First-principles data

* cubic AlAs, (110)-plane biaxial strain: +1.5%: GFN1-xTB (tight binding) strain energy per atom 3.608 meV/atom, average in-plane normal stress (+ tensile, − compressive) 1.769 GPa
* HfSSe in No. 156, (0001)-plane biaxial strain: +2%: PET-OMAD-S+D3(BJ) (machine-learned potential) strain energy per atom 7.285 meV/atom, average in-plane normal stress (+ tensile, − compressive) 2.678 GPa
* tetragonal PtS, [110], [001] shear strain component = +1.5%: PET-MAD-S 1.6 (machine-learned potential) strain energy per atom 0.319 meV/atom, shear stress 0.363 GPa
* Hf3S3SeTe2 in No. 157, [11-20], [0001] shear strain component = +1.12%: optB88-vdW strain energy per atom 0.094 meV/atom, shear stress 0.106 GPa
* gamma-CsI3Pb in No. 62, (001)-plane biaxial strain: -1%: DFT-PBEsol strain energy per atom 0.662 meV/atom, average in-plane normal stress (+ tensile, − compressive) -0.248 GPa
* Li2NaS4Ta in No. 111, (001)-plane biaxial strain: +1.5%: DFT-PBEsol strain energy per atom 1.256 meV/atom, average in-plane normal stress (+ tensile, − compressive) 0.418 GPa
* As2In5Sb3 in No. 44, (001)-plane biaxial strain: -4.5%: DFT-r2SCAN strain energy per atom 30.63 meV/atom, average in-plane normal stress (+ tensile, − compressive) -3.539 GPa
* γ-InSe in No. 160, [1-100], [11-20] shear strain component = +2.25%: r²SCAN+D3(BJ) strain energy per atom 1.116 meV/atom, shear stress 0.539 GPa
* wolframite InO4Ta, [100], [010] shear strain component = +6.75%: AM05 strain energy per atom 11.49 meV/atom, shear stress 4.425 GPa
* GeSi3Sn6 in No. 160, uniaxial [11-20] strain of +1%: DFT (LDA) strain energy per atom 0.645 meV/atom, tension-positive uniaxial stress 0.837 GPa
* Al2GaIn5O12 in No. 1, (100)-plane biaxial strain: +2%: PET-OMAD-S (machine-learned potential) strain energy per atom 6.609 meV/atom, average in-plane normal stress (+ tensile, − compressive) 4.468 GPa
* Be3N2 in P63/mmc, +1.2% biaxial strain in the (0001) plane: PET-OMAD-S (machine-learned potential) strain energy per atom 3.455 meV/atom, average in-plane normal stress (+ tensile, − compressive) 6.664 GPa